According to HSE06, Al8As7P [F-43m] has a magnetic moment of 0.00 μB/atom.